Calculated properties

Task: estimate the r2SCAN+U result for Y₄FeTaO₁₀ [Pm].
Answer: calculated density 5.96 g/cm³ and decomposition energy ΔEd (compound minus competing phases) 44 meV/atom

Q: What does r2SCAN+U give for lithium iron(III) pyrophosphate [P1̄]?
A: The calculated density is 3.18 g/cm³ and the decomposition energy ΔEd (compound minus competing phases) is 160 meV/atom.

Q: What does r2SCAN+rVV10 give for Rh₂WO₇ [P2₁/c]?
A: The calculated density is 7.40 g/cm³, the decomposition energy ΔEd (compound minus competing phases) is 79 meV/atom, the cohesive energy (E_coh) is 5.45 eV/atom and the density of states at the Fermi energy is 0.17 per eV per atom.

Experiment gives LaSmSiO5 (P21/c) a density of 6.1 g/cm³ (solid solution).
Q: What does r2SCAN give for LaSmSiO5 [P212121]?
A: The calculated density is 5.84 g/cm³ and the decomposition energy ΔEd (compound minus competing phases) is 81 meV/atom.